Computed values

We ran MACE-MPA-0 (machine-learned potential) on In9Al2GaAs12 (No. 8) and found that its ΔHf is -0.3 eV per atom.
When the (11-20) surface plane of BaNa9 (No. 187) (7.8 Å slab) is calculated with PBE, the DOS near EF (about ±0.2 eV) is 0.663 states/eV per atom.
We ran PBEsol on a neutral vacant O site (next to 1 Ti) in Ba2TiSnO6 (No. 38) (30-atom cell, chemical potentials of the pure elements) and found that its defect formation energy is 5.5 eV.
When the (100) surface of ZrSnTe (P4/nmm) (10.3 Å film) is calculated with PBE, the vacuum work function is 4.3 eV.
When the (110) surface plane of zinc-blende GaN (No. 216) (6.4 Å slab) is calculated with optB86b-vdW (remark: doubtful: it includes the strain energy of another functional's geometry), the surface energy σ is 2.1 J/m^2.
When the (001) surface plane of rutile MgF2 (No. 136) (6.2 Å slab) is calculated with PBE, the mean distance to the closest neighbouring atom is 1.913 Å, the slab thickness between the outermost nuclei is 4.756 Å and the min. internuclear distance is 1.891 Å.
We ran PBE on a (001) thin film of Mo (ca. 8 Å thick, outermost molybdenum exchanged for tungsten) and found that its vacuum work function is 4.2 eV.
When a Se-on-P substitution (site 1 of 2) in BaSrCd4P4 (No. 2) (1 in every 12 substituted) is calculated with r2SCAN, the a is 4.439 Å, the lattice constant b is 7.678 Å, the lattice constant c is 8.643 Å, the mean dopant–neighbour distance over the 4 closest atoms is 2.895 Å and the ΔV/V (per-atom volumes) is 1.533 %.
We ran PBEsol on a Nb-on-Mo substitution in TiMoSi4 (No. 22) (1 in every 6 substituted) and found that its a is 4.669 Å, its lattice constant b is 8.178 Å, its lattice constant c is 8.536 Å, its mean dopant–neighbour distance over the 10 closest atoms is 2.664 Å and its ΔV/V (per-atom volumes) is 0.705 %.
We ran PBEsol on Ca3MgO4 (No. 221) (remark: doubtful: the cell and its end members may not have kept one structure) and found that its enthalpy of mixing ΔH_mix from the Fm-3m end members CaO and MgO is 98.14 meV atom⁻¹.
When Zr3CN2 (Immm) is calculated with PBE, the DOS near EF (about ±0.2 eV) is 0.293 states/eV per atom.
We ran HSE06@PBE on InP and found that its calculated band gap is 1.3 eV. As measured, InP (F-43m) has a band gap of 1.35 eV (cubic (-43m)).